otherwise H-covered 4H-SiC(11-20), reaction PH2* → PH* + H* (decomposition of an adsorbed fragment; the group's H moves to a surface C atom that is bonded to its site) at two bonded surface atoms (Si-PH2 and bare C), lateral cell area of 1.07 nm² / transition-state theory on r2SCAN+rVV10 (remark: this method missed its lab check on barriers) / decadic logarithm of the kinetic constant for passing over the barrier, k in s⁻¹, at 1100 °C 9.5 / decadic logarithm of the kinetic constant for passing over the barrier, k in s⁻¹, at 1350 °C 10.0 / decadic logarithm of the kinetic constant for passing over the barrier, k in s⁻¹, at 1600 °C 10.4
Mo(110) + 5.4 Cl nm⁻² (terrace), etch step *MoCl3 + *Cl → MoCl4(g) (the Mo is an adatom, and takes Cl from the terrace), A = 1.12 nm² per surface cell / transition-state theory on r2SCAN+rVV10 (remark: not checked against measurements; a structure isn't fully relaxed; the products lie above the transition state) / decimal logarithm of the rate constant for surmounting the barrier (s⁻¹) at T = 25 °C 8.4 / decimal logarithm of the rate constant for surmounting the barrier (s⁻¹) at T = 250 °C 10.1 / decimal logarithm of the rate constant for surmounting the barrier (s⁻¹) at T = 600 °C 11.0
amorphous SiO2 with 4.1 F per nm², etch step (*O)SiF3 + HF(g) + HF(g) → *OH + HF(g) + SiF4(g) (HF breaking the last Si-O back bond, with a second HF as the proton's relay; once the site has reacted with 1 HF), at the Si that starts bonded to F at 1.56, F at 1.57, F at 1.57 and O at 1.61 Å, whose 1.61 Å bond breaks, 1.45 nm² cell / transition-state theory on rev-vdW-DF2//r2SCAN+rVV10 (remark: r2SCAN+rVV10 missed its lab check on barriers; one patch of a glass that a learned potential made; one site of one small amorphous model; the surface is metastable, as it has a lower form) / log₁₀ of the surface reaction rate constant k (s⁻¹) from the adsorbed state at 25 °C 1.8 / log₁₀ of the surface reaction rate constant k (s⁻¹) from the adsorbed state at 250 °C 5.7 / log₁₀ of the surface reaction rate constant k (s⁻¹) from the adsorbed state at 600 °C 7.7
monoclinic HfO2(-111) with hydroxyl coverages of 2.3 OH/nm² (terminal) and 2.3 OH/nm² (bridging), reaction O-H* + RuCp2 → O-Ru(C5H5)* + CpH (first ligand exchange), lateral cell area of 1.31 nm² / transition-state theory on r2SCAN+rVV10 (remark: this method missed its lab check on barriers; the products lie above the transition state; the reference surface relaxed to a lower form) / log10 k (s⁻¹) for barrier crossing from the adsorbed state, 100 °C -12.4 / log10 k (s⁻¹) for barrier crossing from the adsorbed state, 200 °C -7.1 / log10 k (s⁻¹) for barrier crossing from the adsorbed state, 300 °C -3.6 / log10 k (s⁻¹) for barrier crossing from the adsorbed state, 400 °C -1.2
otherwise H-terminated Si(110), reaction Si2H6(g) → SiH3* + SiH3* (dissociative adsorption) at two bonded surface atoms (bare Si and bare Si), lateral cell area of 1.25 nm² / transition-state theory on HSE06-D3(BJ)//r2SCAN+rVV10 with a ωB97M-V cluster correction (remark: r2SCAN+rVV10 missed its lab check on barriers) / log10 k (s⁻¹) for barrier crossing from the adsorbed state, 800 °C 9.8 / log10 k (s⁻¹) for barrier crossing from the adsorbed state, 1000 °C 10.2
H-terminated Si(001)-(2×1) apart from the reaction site, with one subsurface Sn atom directly below the reaction site, reaction SiHCl3(g) → SiHCl2* + Cl* (dissociative adsorption) at the two atoms of one dimer (bare Si and bare Si), lateral cell area of 2.36 nm² / transition-state theory on rev-vdW-DF2//r2SCAN+rVV10 (remark: r2SCAN+rVV10 missed its lab check on barriers) / log10 k (s⁻¹) for barrier crossing from the adsorbed state, 800 °C 10.8 / log10 k (s⁻¹) for barrier crossing from the adsorbed state, 1000 °C 11.0
amorphous InGaZnO4 surface with an OH density of 6.9 nm⁻², reaction O-GaEt2* + H2O → O-GaEt(OH)* + C2H6 (co-reactant's ligand exchange; following O-H* + GaEt3 → O-GaEt2* + C2H6; the grafted Ga is bonded to two O of the surface), lateral cell area of 1.16 nm² / transition-state theory on HSE06-D3(BJ)//r2SCAN+rVV10 (remark: r2SCAN+rVV10 missed its lab check on barriers; a lower path may exist; one patch of a glass that a learned potential made; other bonds change too) / log10 k (s⁻¹) for barrier crossing from the adsorbed state, 100 °C -4.5 / log10 k (s⁻¹) for barrier crossing from the adsorbed state, 200 °C -0.9 / log10 k (s⁻¹) for barrier crossing from the adsorbed state, 300 °C 1.5 / log10 k (s⁻¹) for barrier crossing from the adsorbed state, 400 °C 3.1
otherwise clean Si(001)-2×1, with its top two layers of Ge, reaction H* + H* → H2(g) (recombinative desorption) at neighbouring atoms of two dimers in one row (Ge-H and Ge-H), 2.36 nm² cell / transition-state theory on RPBE//r2SCAN+rVV10 (remark: r2SCAN+rVV10 missed its lab check on barriers; the reference surface relaxed to a lower form) / decadic logarithm of the kinetic constant for passing over the barrier, k in s⁻¹, at 400 °C 4.8 / decadic logarithm of the kinetic constant for passing over the barrier, k in s⁻¹, at 600 °C 6.8 / decadic logarithm of the kinetic constant for passing over the barrier, k in s⁻¹, at 800 °C 8.0 / decadic logarithm of the kinetic constant for passing over the barrier, k in s⁻¹, at 1000 °C 8.9